tetragonal Ti₆Nb₂Pd₃Pt in I4mm | GAM (remark: doubtful: the cell and its end members may not have kept one structure) | energy of mixing from Ti3NbPd2 and Ti3NbPt2 in the P4/mmm structure: -5.251 meV/atom